According to GGA-PBEsol, Mg₆GeO₈ in Fm3̄m has a bulk modulus K of 145 GPa.

According to PET-OMat-S (machine-learned potential), Ga₂TiHf₂ in P4/mbm has an average volume per atom of 18.6 Å^3/atom.

According to PET-OMat-S (machine-learned potential), a neutral H interstitial (Hᵢ) in SnY₅Te₄ in I4/m (30-atom cell, from the pure elements) has a ΔEf of 0.22 eV.

At the HSE level, Te at the Se position (Te_Se) (next to 1 Ga) in GaLaSe₂ in Pm (8.33% Te) shows a calculated largest gap near EF of 0.993 eV and a calculated HOMO-LUMO gap of 0.993 eV.

At the N12-SX level, a (110) film of SrCaSn (about 11 Å thick) shows a conduction band minimum below the vacuum level of 2.40 eV.

According to PBE0, Mg substituting for Mn in Rb2MnF5 in P4/mmm (1 in 4) has a calculated HOMO-LUMO gap of 3.105 eV, a net μ_spin per cell of 3 Bohr magnetons and a largest on-site spin moment of 3.468 Bohr magnetons.

At the GGA-PBEsol level, HfTa₄C₅ (tetratantalum hafnium pentacarbide) in I4/m shows a second-order elastic constant C33 of 752.2 GPa, a second-order elastic constant C44 of 187.7 GPa, a Poisson's ratio (Voigt–Reuss–Hill average) of 0.214, a polycrystalline longitudinal sound velocity of 6.651 km s⁻¹, a vt (polycrystal) of 4.012 km s⁻¹ and a Debye temperature from elastic constants of 591.1 K.

At the OFR2 level, ZrScN in P3m1 shows a density of states within about 0.4 eV of the Fermi energy of 0.740 states/eV per atom.